1. bare amorphous InGaZnO4, C atom (in C5HF6O2; bonded to 3 F and C; one of 2 alike) of reacted hexafluoroacetylacetone (enol) (split into C5HF6O2 (on In and Zn) and H (on O)), coverage 0.86 per nm²: HSE06 ΔSCF on r2SCAN+rVV10 geometries (remark: not checked against measurements; one small patch, and a learned potential made the glass; other products may be lower; less sure, as electrons probably drifted into a level that the hole pulls down) core-level C 1s binding-energy shift (relative to C bonded to 3 F and C in gaseous Hhfac, 1.32, 1.34, 1.35 and 1.54 Å from its heavy neighbours) -0.55 eV